First-principles data

Zn3STe2 (C222, No. 21) (biaxial ε_∥ = -1.2%, (001) plane) was studied in PBEsol, where its longest center-to-vertex distance in the Zn coordination polyhedron equals 2.605 Å and its ε_⊥ (normal to the (001) plane) equals 1.366 %. ordered Cd0.75Zn0.25Se (Pm, No. 6) (under uniaxial strain of +0.8% in the [100] direction) was studied in r2SCAN, where its longest center-to-vertex distance in the Zn coordination polyhedron equals 2.515 Å and its average transverse strain equals -0.245 %. ZnTa2O6 (C2/m, No. 12) (at a pressure of 20 GPa) was studied in PBEsol, where its longest center-to-vertex distance in the Zn coordination polyhedron equals 1.840 Å and its relative volume change equals -12.78 %. Within PBEsol, MgZn2O3 (Cmc21, No. 36) (biaxial ε_∥ = +3%, (001) plane) is found to have a longest center-to-vertex distance in the Zn coordination polyhedron of 2.004 Å and an ε_⊥ (normal to the (001) plane) of -3.706 %.